{"compound": "a-Si:H (10% H, H₁₂Si₁₀₈ cell)", "system": "one H2O molecule, saddle point at one cell's diffusion bottleneck, centred 0.65 Å from the closest atom of the pristine glass, with a shortest contact of 1.57 Å (H–H)", "method": "r2SCAN+rVV10", "remark": "a learned potential made the glass; for the intact gas, which may also react with the glass; what the saddle joins is unconfirmed", "molecular Bader charge [e]": -0.17, "maximum intramolecular bond distance [Å]": 0.995, "max. glass-atom displacement [Å]": 1.64, "deformation energy of the glass [eV]": 1.34}
{"compound": "gaseous Si(NHSiMe3)", "system": "name: (trimethylsilylamido)silicon", "method": "ωB97M-V//ωB97X-D3(BJ)", "remark": "a ground state's spin is unsure", "Si-centred 3p character of the orbital holding the additional electron in the structurally relaxed anion [%]": 87, "N-centred 2p character of the orbital holding the additional electron in the structurally relaxed anion [%]": 9, "r.m.s. radius of the attached electron's orbital in the geometry-optimised anion [Å]": 2.2}
{"compound": "t-ZrO₂ (001) slab in vacuum (P42/nmc, 6 cation layers)", "system": "indexed with a = 3.6 Å, b = 3.6 Å, c = 5.2 Å, coverage of 2 HF per 26 Å² on each surface", "method": "r2SCAN+rVV10", "remark": "not checked against measurements; it may have no barrier to the lower form; sensitive to the arrangement of H; only metastable", "magnitude of the vacuum potential step across the slab [eV]": 0.01, "Δ(E_vac − E_VBM) relative to the bare film (bulk VBM, mean of the two faces) [eV]": -0.06}
{"compound": "rhombohedral GaInZnO₄", "space_group": "R3m, no. 160", "system": "B substituting for Zn", "method": "r2SCAN meta-GGA", "Q_Bader(B), q = +1 [e]": 2.40}
{"compound": "chlorinated m-HfO₂(-111) with 2.3 terminal and 6.9 bridging Cl per nm²", "system": "etch step *HfCl3 + *O + HF(g) + HF(g) → *HfCl3-F + *O-H + HF(g) (HF splitting its H-F bond over HfCl3 and O, with a second HF as the proton's relay), 1.31 nm² surface cell", "method": "transition-state theory on HSE06-D3(BJ)//r2SCAN+rVV10", "remark": "not checked against measurements; includes the strain of a crowded layer", "log10 of the unimolecular rate constant in s⁻¹ at 25 °C, adsorbed state to transition state": -7.9, "log10 of the unimolecular rate constant in s⁻¹ at 250 °C, adsorbed state to transition state": -0.1, "log10 of the unimolecular rate constant in s⁻¹ at 600 °C, adsorbed state to transition state": 4.1}
{"compound": "single Ru adatom on Ta(110) with Sn in a quarter of its top layer", "method": "r2SCAN+rVV10", "remark": "the added element's arrangement is assumed", "d_min(adatom–Ta) at the lowest-energy adsorption site [Å]": 2.46, "elevation above the unadsorbed surface's outermost atom at the energetically lowest site [Å]": 1.27, "Bader charge at the most stable site [e]": -0.89, "absolute value of the Hirshfeld-projected spin moment on the adatom, most stable site [Bohr magnetons]": 0.00}
{"compound": "amorphous Al₂O₃ surface at a coverage of 7.2 OH per nm²", "system": "Cl atom (bonded to Sn; Cl-Sn 2.34 Å; one of 2 alike) of intact adsorbed SnCl4, coverage 0.90 × 10¹⁴ cm⁻²", "method": "PBEsol ΔSCF on r2SCAN+rVV10 geometries", "remark": "not checked against measurements; one small patch, and a learned potential made the glass; the surface is metastable, as it has a lower form", "Cl 2p3/2 binding energy shift relative to Cl bonded to Sn in gas-phase SnCl₄ [eV]": -2.84}
{"compound": "Mo adatom at a close-packed step edge on Mo(110)", "method": "transition-state theory on r2SCAN+rVV10", "remark": "this method missed its lab check on barriers; the slab's magnetism may be an artefact", "hop-over (roll-over) step-descent rate per path at 25 °C [s⁻¹]": 2.5e-15, "hop-over (roll-over) step-descent rate per path at 100 °C [s⁻¹]": 6.4e-10, "hop-over (roll-over) step-descent rate per path at 250 °C [s⁻¹]": 0.00096, "hop-over (roll-over) step-descent rate per path at 400 °C [s⁻¹]": 2.5}
{"compound": "orthorhombic PtScSi", "space_group": "Pnma, no. 62", "system": "r2SCAN-optimized geometry with lattice parameters b < a < c", "method": "LAK", "(ρ₀λ)_a, constant mean free path [×10⁻¹⁶ Ω m²]": 25.7, "ρ₀λ product along b (constant mean free path approximation) [×10⁻¹⁶ Ω m²]": 10.2, "ρ₀λ product along c (constant mean free path approximation) [×10⁻¹⁶ Ω m²]": 33.6, "resistivity-mean free path product ρλ in the constant-λ approximation (from the orientationally averaged conductivity) [×10⁻¹⁶ Ω m²]": 18.0}
{"compound": "gas-phase dissociative ionization e⁻ + GeF4(PMe3) → GeF3(PMe3)⁺ (as loosely held pieces) + F + 2 e⁻", "method": "ωB97M-V//ωB97X-D3(BJ)", "remark": "not checked against measurements", "0 K thermochemical threshold energy [eV]": 10.26}
{"compound": "H-terminated Ge(100)-(2×1) with one H per dimer atom", "system": "reaction Ge-H* + SiCl4 → Ge-SiCl3* + HCl (ligand exchange on a hydrogen-ended surface), 1.28 nm² surface cell", "method": "transition-state theory on ωB97M-V//r2SCAN+rVV10", "remark": "not checked against measurements", "log10 of the reaction rate per free site in s⁻¹ from the gas at 1 Torr and 100 °C": -20.0, "log10 of the reaction rate per free site in s⁻¹ from the gas at 1 Torr and 200 °C": -15.3, "log10 of the reaction rate per free site in s⁻¹ from the gas at 1 Torr and 300 °C": -12.1, "log10 of the reaction rate per free site in s⁻¹ from the gas at 1 Torr and 400 °C": -9.9, "log10 of the rate coefficient in s⁻¹ for crossing the barrier out of the adsorbed state at 100 °C": -14.2, "log10 of the rate coefficient in s⁻¹ for crossing the barrier out of the adsorbed state at 200 °C": -8.4}
{"compound": "orthorhombic Sn₇La₃", "space_group": "Cmmm, no. 65", "system": "geometry optimized at the r²SCAN level, axis convention a < c < b", "method": "GGA-PBEsol", "(ρ₀λ)_a, constant mean free path [×10⁻¹⁶ Ω m²]": 19.4, "ρ₀λ product along b (constant mean free path approximation) [×10⁻¹⁶ Ω m²]": 31.6, "ρ₀λ product along c (constant mean free path approximation) [×10⁻¹⁶ Ω m²]": 23.6, "resistivity-mean free path product ρλ in the constant-λ approximation (from the orientationally averaged conductivity) [×10⁻¹⁶ Ω m²]": 23.9}
{"compound": "bare Cu(111)", "system": "reaction C6H4N3* + H2O → benzotriazole + OH* at a full inhibitor layer of benzotriazole (bound by benzotriazole → C6H4N3* + ½ H2; 4.7 per nm²), 1.48 nm² cell", "method": "RPBE//r2SCAN+rVV10", "remark": "r2SCAN+rVV10 missed its lab check on layers' densities and losses; other bonds change too", "reaction energy from the separated reactants to the separated products [eV]": -1.37, "ΔE_des (gaseous product) [eV]": -1.53}
{"compound": "amorphous multicomponent oxide with In, Ga and Zn cations in a mole ratio of 1:3:2", "system": "Ga atom (neighbours O at 1.82, 1.85 and 1.86 Å; nearest metal Zn at 2.97 Å; 2.07 Å from the defect) with the most spin in its sphere at an O vacancy holding two H (charge +1; as one H on metal and a hydroxyl; the missing O was bonded to 2 Ga and 2 Zn; nearest metals Zn at 1.7 Å, Ga at 1.9 Å, Ga at 2.3 Å, Zn at 2.5 Å and Ga at 3.4 Å)", "method": "LAK on r2SCAN geometries", "remark": "a learned potential made the glass; it may ionize in a larger cell; this form is never the stable one in HSE06", "local s spin magnetization inside the PAW sphere [electrons]": 0.066, "p-projected spin density integrated over the atomic PAW sphere [electrons]": 0.081, "local d spin magnetization in the PAW sphere [electrons]": 0.016}
{"compound": "gas-phase reaction Ga(iPr)3 + HF → Ga(iPr)2F + C3H8", "method": "CCSD(T)//PBE0-D3(BJ)", "reaction enthalpy at 298 K [kJ/mol]": -127.5}
{"compound": "reaction HMe-amd* → Me-amd* + H* on Sc/Si-terminated ScSi(010) (axes c < a < b)", "system": "HMe-amd: N,N'-dimethylacetamidine, Me-amd: N,N'-dimethylacetamidinate", "method": "optB88-vdW//rev-vdW-DF2", "remark": "not checked against measurements; the program warned about an electronic state", "ΔEr (each adsorbed species calculated separately) [eV]": -1.32}
{"compound": "amorphous In-Ga-Zn oxide (In:Ga:Zn = 5:1:6)", "system": "Zn atom (bonded to 4 O; 2.41 Å from the defect) at an O vacancy holding one H (charge +1; as H on metal; the missing O was bonded to 2 In and 2 Zn; nearest metals Zn at 1.9 Å, In at 2.0 Å, In at 2.2 Å, Zn at 2.4 Å and Zn at 3.0 Å)", "method": "HSE06 on r2SCAN geometries", "remark": "such values missed their lab check; a learned potential made the glass", "C_Q(⁶⁷Zn) [MHz]": 44.9}
{"compound": "Ru(0001), with a quarter layer of O in hcp hollows (2×2)", "system": "surface O atom (bonded to 2 Ru, and to Si of the adsorbate; 0.6 Å above the adsorbate-free surface's top heavy atom) beside reacted SiH2Cl2 (split into ClHSi (on O and Ru), H (on Ru) and Cl (on Ru)), coverage 0.99 per nm²", "method": "r2SCAN ΔSCF on r2SCAN+rVV10 geometries", "remark": "its lab check passed, but had no case like this; other products may be lower", "binding energy of the O 1s photoemission line (zero at the Fermi level, calibrated using one measured line) [eV]": 530.01}
{"compound": "gaseous AlH(nBu)⁻", "system": "singlet, anion of: butylhydridoaluminium", "method": "ωB97X-D3(BJ)", "ZPE correction [eV]": 3.434}
{"compound": "uncovered (111) face of rhodium", "system": "C atom (bonded to 3 H and N; one of 6 alike) of intact adsorbed HfCp(NMe2)3, coverage 1.01 × 10¹⁴ cm⁻²", "method": "RPBE ΔSCF on r2SCAN+rVV10 geometries", "remark": "not checked against measurements", "work-function-corrected C 1s BE shift (adsorbate-free surface Φ added) relative to C coordinated to 3 H and one N in tris(dimethylamino)cyclopentadienylhafnium vapor [eV]": -0.31}
{"compound": "clean (100) surface of TiN", "system": "reaction MoOF4 → MoOF3* + F* at a full inhibitor layer of acetylacetone (enol) (bound by Hacac → C5H7O2* + ½ H2; 3.4 per nm²), 1.78 nm² supercell, gas pressure 10 Pa", "method": "transition-state theory on rev-vdW-DF2//r2SCAN+rVV10", "remark": "not checked against measurements; each molecule is taken to wait as the bound ion; with estimated vibrations", "log10 of the rate constant of the reverse reaction in s⁻¹ at 400 °C": 2.5}
{"compound": "As_Sn defect in a free-standing 1T-SnS₂ monolayer", "method": "r2SCAN+rVV10 + SOC", "remark": "such values missed their lab check", "charge-state transition level (2+/+) referenced to the VBM [eV]": -1.04, "charge-state transition level (2+/+) under the CBM [eV]": 3.00, "(+2/+1) charge transition level relative to the vacuum level [eV]": -8.15, "charge-state transition level (+/0) referenced to the VBM [eV]": 0.52, "charge-state transition level (+/0) under the CBM [eV]": 1.44, "(+1/0) charge transition level relative to the vacuum level [eV]": -6.59}
{"compound": "β-Si₃N₄", "system": "interstitial Ir atom, M_tot = 2 μ_B at q = +1, M_tot = 1 μ_B at q = 0", "method": "HISS + one-dimensional multiphonon theory with HSE06 coupling", "remark": "from an extrapolated curve; depends on where the coupling is taken; such values missed their lab check badly, and real capture can be far faster", "hole capture cross section by direct multiphonon emission at 300 K for the defect in charge state 0 [cm²]": 1.9e-23}
{"compound": "amorphous multicomponent oxide with In, Ga and Zn cations in a mole ratio of 2:1:1", "system": "O atom (bonded to 2 In, 1 Ga and 1 Zn; 3.47 Å from the defect) at an O vacancy (charge 0; the missing O was bonded to 2 In and 2 Zn; nearest metals Zn at 1.6 Å, In at 1.9 Å, In at 2.2 Å, Zn at 2.4 Å and In at 3.5 Å)", "method": "r2SCAN meta-GGA", "remark": "such values missed their lab check; a learned potential made the glass", "C_Q(¹⁷O) [MHz]": -3.59, "ηQ": 0.48}
{"compound": "adatom on Co(0001)", "system": "reaction Co(CO)4* → Co(CO)4(g) at the added Co atom (originally bonded to 3 Co), 1.31 nm² surface cell", "method": "RPBE//r2SCAN+rVV10", "remark": "not checked against measurements; a state may be metastable", "desorption energy of the etching product [eV]": 1.27}
{"compound": "gas-phase reaction BCl2(NC4H8) → BCl2 + NC4H8", "system": "NC4H8: pyrrolidino", "method": "ωB97M-V//PBE0-D3(BJ)", "remark": "not checked against measurements", "ΔH_diss(298 K) of the bond [kJ/mol]": 531.6, "G(products) − G(reactants) at 298 K and 1 bar [kJ/mol]": 474, "G(products) − G(reactants) at 500 K and 1 bar [kJ/mol]": 434, "G(products) − G(reactants) at 700 K and 1 bar [kJ/mol]": 394}
{"compound": "Si(100)-(2×1), with one NH2 and one H on each dimer, and every NH2 on the same side of the row", "system": "O atom (in ClMoO2; bonded to Mo; one of 2 alike) of the adsorbed product of the step N-H* + MoO2Cl2 → N-MoO2Cl* + HCl, coverage 0.85 per nm²", "method": "PBEsol ΔSCF on r2SCAN+rVV10 geometries", "remark": "its lab check passed, but had no case like this; the product may have lower forms; less sure, as electrons probably drifted into a level that the hole pulls down", "O 1s core ionization energy (relative to the vacuum level of the surface with no adsorbate, calibrated using one experimental peak) [eV]": 535.09}
{"compound": "gas-phase dissociative ionization e⁻ + PH2(SMe) → PH(SMe)⁺ + H + 2 e⁻", "method": "CCSD(T)//ωB97X-D3(BJ)", "remark": "not checked against measurements", "0 K thermochemical threshold energy [eV]": 10.74}
{"compound": "isolated GaN(0001) slab of 4 cation planes built from the P6_3mc wurtzite phase", "system": "2×2 cell, adsorbates: OH⁻ (positive face) and H⁺ (negative face), coverage 3 per 35 Å² on each face", "method": "r2SCAN+rVV10", "remark": "not checked against measurements", "avg. N bond length (N CN = 3, negative polar face) [Å]": 1.88, "mean QTAIM charge of N coordinated by 3 cations at the negative-polarization surface [e]": -1.60, "d_avg(NH–cation) for 3-fold coordination at the negative polar surface [Å]": 1.96, "average QTAIM charge of NH with 3 cation neighbors at the surface with negative polarization charge [e]": -1.10}
{"compound": "oxidative addition RhH(CO)₃(g) + HI(g) → RhH₂I(CO)₃(g)", "method": "transition-state theory with Eckart tunneling on ωB97M-V//ωB97X-D3(BJ)", "remark": "this method missed its lab check on rates; part of the path wasn't followed, so the barrier may be higher; overstated, as the saddle lies below the reactants; may be far slower at low pressure", "log10 of the high-pressure-limit rate constant (cm³ molecule⁻¹ s⁻¹) at 100 °C": -11.9, "log10 of the high-pressure-limit rate constant (cm³ molecule⁻¹ s⁻¹) at 200 °C": -12.2, "log10 of the high-pressure-limit rate constant (cm³ molecule⁻¹ s⁻¹) at 300 °C": -12.4, "log10 of the high-pressure-limit rate constant (cm³ molecule⁻¹ s⁻¹) at 400 °C": -12.5}
{"compound": "Si₂₈B₆P₄O₇₅ model of BPSG with three B and two P for every 14 Si", "system": "reaction P-O + H2O → P-OH + H-O of one molecule with one P-O bond, one reaction site chosen for a low transition state: 1.57 Å bond, attacked P 4-fold coordinated by O, leaving O linked to 1 P and 1 Si at 128° from the bond", "method": "r2SCAN on r2SCAN+rVV10 geometries", "remark": "not checked against measurements; the glass is a bond-switching model", "reactant complex energy with respect to the isolated molecule and the empty glass [eV]": -0.36}
{"compound": "antipolar o-Hf₀.₅Zr₀.₅O₂ (Pbca) with 12.5% Dy cation substitution compensated by 3.12% vacancies on the O sublattice", "system": "zero pressure, one Hf₁₄Zr₁₄Dy₄O₆₂ SQS", "method": "HSE06 on r2SCAN+rVV10 geometries", "remark": "not checked against measurements", "energy above the polar orthorhombic phase (Pca2_1) [meV per formula unit]": 1.2}